* Cs2KAg3C6 in C2/m, No. 12: r2SCAN meta-GGA density ρ 3.417 g cm⁻³, mean nearest-neighbor separation 1.940 Å, lattice parameter a 12.38 Å, b-axis lattice constant 6.591 Å, c 8.416 Å, angle between the a and c axes of the conventional cell 97.44 °